formula; space group; functional; result
C14H8CdN4O4; P21/c; r2SCAN+rVV10; "elastic constant C44 17.4 GPa; elastic constant C55 18.2 GPa; elastic constant C66 19.3 GPa; elastic constant C15 -9.6 GPa; elastic constant C25 -7.5 GPa; elastic constant C35 -23.1 GPa"
triclinic C4H10N8O6Sr; P-1; r2SCAN+rVV10; "elastic constant C45 -11.1 GPa; elastic constant C46 4.1 GPa; elastic constant C56 -0.6 GPa"